First-principles data

When Re2GeSi2 (I4/mmm) (no spin) is calculated with r2SCAN meta-GGA, the atomic volume is 13.5 Å^3/atom.